{"formula": "gas-phase reaction ZrCl3(hfac) → ZrCl3 + hfac", "case": "hfac: hexafluoroacetylacetonato", "xc": "a collision-limit estimate on ωB97M-V//PBE0-D3(BJ)", "remark": "not checked against measurements", "log10 of an upper bound on the high-pressure rate constant in s⁻¹ (200 °C)": -33.3, "log10 of an upper bound on the high-pressure rate constant in s⁻¹ (300 °C)": -23.9, "log10 of an upper bound on the high-pressure rate constant in s⁻¹ (400 °C)": -17.3}
{"formula": "the gas-phase reaction NI2 → NI + I", "xc": "a collision-limit estimate on r2SCAN-D4//PBE0-D3(BJ)", "remark": "not checked against measurements", "log10 of an upper bound on the high-pressure rate constant in s⁻¹ (200 °C)": 1.8, "log10 of an upper bound on the high-pressure rate constant in s⁻¹ (300 °C)": 4.2, "log10 of an upper bound on the high-pressure rate constant in s⁻¹ (400 °C)": 5.9}
{"formula": "gas-phase reaction Ir(allyl)(CO)2 → Ir(allyl)(CO) + CO", "xc": "a collision-limit estimate on ωB97M(2)//PBE0-D3(BJ)", "remark": "not checked against measurements", "log10 of an upper bound on the high-pressure rate constant in s⁻¹ (200 °C)": -9.1, "log10 of an upper bound on the high-pressure rate constant in s⁻¹ (300 °C)": -4.3, "log10 of an upper bound on the high-pressure rate constant in s⁻¹ (400 °C)": -1.0}
{"formula": "gas-phase reaction ZrF4(NH3) → ZrF4 + NH3", "xc": "a collision-limit estimate on ωB97M(2)//PBE0-D3(BJ)", "remark": "not checked against measurements", "log10 of an upper bound on the high-pressure rate constant in s⁻¹ (200 °C)": 6.3, "log10 of an upper bound on the high-pressure rate constant in s⁻¹ (300 °C)": 8.1, "log10 of an upper bound on the high-pressure rate constant in s⁻¹ (400 °C)": 9.4}
{"formula": "the gas-phase reaction YCl2(SMe) → YCl2 + SMe", "xc": "a collision-limit estimate on ωB97M(2)//PBE0-D3(BJ)", "remark": "not checked against measurements", "log10 of an upper bound on the high-pressure rate constant in s⁻¹ (200 °C)": -21.3, "log10 of an upper bound on the high-pressure rate constant in s⁻¹ (300 °C)": -14.3, "log10 of an upper bound on the high-pressure rate constant in s⁻¹ (400 °C)": -9.5}
{"formula": "gas-phase reaction [GaH2(NEt2)]2 → 2 GaH2(NEt2)", "xc": "a collision-limit estimate on ωB97M-V//PBE0-D3(BJ)", "remark": "not checked against measurements", "log10 of an upper bound on the high-pressure rate constant in s⁻¹ (200 °C)": -0.6, "log10 of an upper bound on the high-pressure rate constant in s⁻¹ (300 °C)": 3.1, "log10 of an upper bound on the high-pressure rate constant in s⁻¹ (400 °C)": 5.7}
{"formula": "the gas-phase reaction SnCl2(SMe2) → SnCl2 + Me2S", "xc": "a collision-limit estimate on ωB97M(2)//PBE0-D3(BJ)", "remark": "not checked against measurements", "log10 of an upper bound on the high-pressure rate constant in s⁻¹ (200 °C)": 8.9, "log10 of an upper bound on the high-pressure rate constant in s⁻¹ (300 °C)": 10.5, "log10 of an upper bound on the high-pressure rate constant in s⁻¹ (400 °C)": 11.6}
{"formula": "gas-phase reaction La(SiH3)3 → La(SiH3)2 + SiH3", "xc": "a collision-limit estimate on r2SCAN-D4//PBE0-D3(BJ)", "remark": "not checked against measurements", "log10 of an upper bound on the high-pressure rate constant in s⁻¹ (200 °C)": -6.1, "log10 of an upper bound on the high-pressure rate constant in s⁻¹ (300 °C)": -2.0, "log10 of an upper bound on the high-pressure rate constant in s⁻¹ (400 °C)": 0.8}
{"formula": "gas-phase reaction Sn(allyl)Me3 → SnMe3 + allyl", "xc": "a collision-limit estimate on r2SCAN-D4//PBE0-D3(BJ)", "remark": "not checked against measurements", "log10 of an upper bound on the high-pressure rate constant in s⁻¹ (200 °C)": -3.3, "log10 of an upper bound on the high-pressure rate constant in s⁻¹ (300 °C)": 0.5, "log10 of an upper bound on the high-pressure rate constant in s⁻¹ (400 °C)": 3.2}
{"formula": "the gas-phase reaction CoCl2(tmeda) → CoCl2 + tmeda", "case": "tmeda: tetramethylethylenediamine", "xc": "a collision-limit estimate on r2SCAN-D4//PBE0-D3(BJ)", "remark": "not checked against measurements", "log10 of an upper bound on the high-pressure rate constant in s⁻¹ (200 °C)": -4.4, "log10 of an upper bound on the high-pressure rate constant in s⁻¹ (300 °C)": -0.4, "log10 of an upper bound on the high-pressure rate constant in s⁻¹ (400 °C)": 2.4}
{"formula": "gas-phase reaction MoCpEt(CO)3 → MoCpEt(CO)2 + CO", "xc": "a collision-limit estimate on ωB97M(2)//PBE0-D3(BJ)", "remark": "not checked against measurements", "log10 of an upper bound on the high-pressure rate constant in s⁻¹ (200 °C)": 7.7, "log10 of an upper bound on the high-pressure rate constant in s⁻¹ (300 °C)": 9.5, "log10 of an upper bound on the high-pressure rate constant in s⁻¹ (400 °C)": 10.7}
{"formula": "gas-phase reaction SnHMe3 → SnMe3 + H", "xc": "a collision-limit estimate on ωB97M(2)//PBE0-D3(BJ)", "remark": "not checked against measurements", "log10 of an upper bound on the high-pressure rate constant in s⁻¹ (200 °C)": -18.8, "log10 of an upper bound on the high-pressure rate constant in s⁻¹ (300 °C)": -12.6, "log10 of an upper bound on the high-pressure rate constant in s⁻¹ (400 °C)": -8.2}
{"formula": "the gas-phase reaction ZrI3 → ZrI2 + I", "xc": "a collision-limit estimate on ωB97M(2)//PBE0-D3(BJ)", "remark": "not checked against measurements; a ground state's spin is unsure", "log10 of an upper bound on the high-pressure rate constant in s⁻¹ (200 °C)": -23.0, "log10 of an upper bound on the high-pressure rate constant in s⁻¹ (300 °C)": -16.0, "log10 of an upper bound on the high-pressure rate constant in s⁻¹ (400 °C)": -11.1}
{"formula": "the gas-phase reaction Ge2H6 → GeH2(GeH3) + H", "xc": "a collision-limit estimate on ωB97M-V//PBE0-D3(BJ)", "remark": "not checked against measurements", "log10 of an upper bound on the high-pressure rate constant in s⁻¹ (200 °C)": -20.1, "log10 of an upper bound on the high-pressure rate constant in s⁻¹ (300 °C)": -13.5, "log10 of an upper bound on the high-pressure rate constant in s⁻¹ (400 °C)": -8.9}
{"formula": "gas-phase reaction Cu(hfac)(vtms) → Cu(hfac) + SiMe3(vinyl)", "case": "hfac: hexafluoroacetylacetonato, vtms: vinyltrimethylsilane", "xc": "a collision-limit estimate on ωB97M-V//PBE0-D3(BJ)", "remark": "not checked against measurements", "log10 of an upper bound on the high-pressure rate constant in s⁻¹ (200 °C)": 1.2, "log10 of an upper bound on the high-pressure rate constant in s⁻¹ (300 °C)": 4.4, "log10 of an upper bound on the high-pressure rate constant in s⁻¹ (400 °C)": 6.7}
{"formula": "gas-phase reaction Ti(MeCp)Me3 → Ti(MeCp)Me2 + Me", "xc": "a collision-limit estimate on PBE0-D3(BJ)", "remark": "not checked against measurements", "log10 of an upper bound on the high-pressure rate constant in s⁻¹ (200 °C)": -6.2, "log10 of an upper bound on the high-pressure rate constant in s⁻¹ (300 °C)": -1.9, "log10 of an upper bound on the high-pressure rate constant in s⁻¹ (400 °C)": 1.1}
{"formula": "gas-phase reaction BiCl2(OH) → BiCl2 + OH", "xc": "a collision-limit estimate on CCSD(T)//PBE0-D3(BJ)", "remark": "not checked against measurements", "log10 of an upper bound on the high-pressure rate constant in s⁻¹ (200 °C)": -15.9, "log10 of an upper bound on the high-pressure rate constant in s⁻¹ (300 °C)": -10.1, "log10 of an upper bound on the high-pressure rate constant in s⁻¹ (400 °C)": -6.0}
{"formula": "gas-phase reaction [LuCl3]2 → 2 LuCl3", "xc": "a collision-limit estimate on CCSD(T)//PBE0-D3(BJ)", "remark": "not checked against measurements", "log10 of an upper bound on the high-pressure rate constant in s⁻¹ (200 °C)": -6.5, "log10 of an upper bound on the high-pressure rate constant in s⁻¹ (300 °C)": -2.1, "log10 of an upper bound on the high-pressure rate constant in s⁻¹ (400 °C)": 1.0}
{"formula": "gas-phase reaction TaMe3 → TaMe2 + Me", "xc": "a collision-limit estimate on PBE0-D3(BJ)", "remark": "not checked against measurements; a ground state's spin is unsure", "log10 of an upper bound on the high-pressure rate constant in s⁻¹ (200 °C)": -16.9, "log10 of an upper bound on the high-pressure rate constant in s⁻¹ (300 °C)": -10.9, "log10 of an upper bound on the high-pressure rate constant in s⁻¹ (400 °C)": -6.7}
{"formula": "gas-phase reaction AlI3 → AlI2 + I", "xc": "a collision-limit estimate on PBE0-D3(BJ)", "remark": "not checked against measurements", "log10 of an upper bound on the high-pressure rate constant in s⁻¹ (200 °C)": -17.5, "log10 of an upper bound on the high-pressure rate constant in s⁻¹ (300 °C)": -11.4, "log10 of an upper bound on the high-pressure rate constant in s⁻¹ (400 °C)": -7.2}
{"formula": "gas-phase reaction Ga(NMe2)(OiPr)2 → Ga(OiPr)2 + NMe2", "xc": "a collision-limit estimate on PBE0-D3(BJ)", "remark": "not checked against measurements", "log10 of an upper bound on the high-pressure rate constant in s⁻¹ (200 °C)": -12.1, "log10 of an upper bound on the high-pressure rate constant in s⁻¹ (300 °C)": -6.6, "log10 of an upper bound on the high-pressure rate constant in s⁻¹ (400 °C)": -2.8}
{"formula": "gas-phase reaction MoF4(OH) → MoF3(OH) + F", "xc": "a collision-limit estimate on ωB97M-V//PBE0-D3(BJ)", "remark": "not checked against measurements", "log10 of an upper bound on the high-pressure rate constant in s⁻¹ (200 °C)": -27.8, "log10 of an upper bound on the high-pressure rate constant in s⁻¹ (300 °C)": -19.9, "log10 of an upper bound on the high-pressure rate constant in s⁻¹ (400 °C)": -14.3}
{"formula": "gas-phase reaction Cd(NEt2)2 → Cd(NEt2) + NEt2", "xc": "a collision-limit estimate on CCSD(T)//PBE0-D3(BJ)", "remark": "not checked against measurements; a large T1 diagnostic; the program warned about an electronic state", "log10 of an upper bound on the high-pressure rate constant in s⁻¹ (200 °C)": -8.5, "log10 of an upper bound on the high-pressure rate constant in s⁻¹ (300 °C)": -3.5, "log10 of an upper bound on the high-pressure rate constant in s⁻¹ (400 °C)": 0.1}
{"formula": "gas-phase reaction SnCpMe3 → SnMe3 + Cp", "xc": "a collision-limit estimate on PBE0-D3(BJ)", "remark": "not checked against measurements", "log10 of an upper bound on the high-pressure rate constant in s⁻¹ (200 °C)": -6.8, "log10 of an upper bound on the high-pressure rate constant in s⁻¹ (300 °C)": -2.3, "log10 of an upper bound on the high-pressure rate constant in s⁻¹ (400 °C)": 0.9}